aluminium (Al) (Fm-3m), defect pair of titanium and off-center sulfur, each replacing one aluminum atom,, 108-site supercell, 2.47 Å apart, on lattice sites 2.82 Å apart, sharing 2 host neighbours, S beside 3 Al / DFT (r2SCAN) / change in relaxation volume upon pair formation: -2.2 Å^3 / maximum host-atom displacement: 0.07 Å / Bader charge on Ti: 0.99 e / shortest Ti-Al interatomic distance: 2.80 Å / displacement of Ti from the ideal lattice site: 0.02 Å / Bader charge on S: -1.73 e
copper (Cu) (Fm-3m), substitutional Al-Ti pair (both on Cu sites), 108-site supercell, 3.55 Å apart, on lattice sites 3.57 Å apart, sharing 4 host neighbours / DFT (r2SCAN) / change in relaxation volume upon pair formation: 0.0 Å^3 / maximum host-atom displacement: 0.05 Å / Bader charge on Al: 1.76 e / shortest Al-Cu interatomic distance: 2.54 Å / displacement of Al from the ideal lattice site: 0.01 Å / Bader charge on Ti: 1.39 e
elemental ruthenium (Ru) (P63/mmc), complex formed by two interstitial carbon atoms, 96-site supercell, 2.45 Å apart, sharing 3 host neighbours, each C beside 6 Ru / DFT (r2SCAN) / change in relaxation volume upon pair formation: -0.1 Å^3 / maximum host-atom displacement: 0.15 Å / Bader charge on C: -0.80 e / shortest C-Ru interatomic distance: 1.96 Å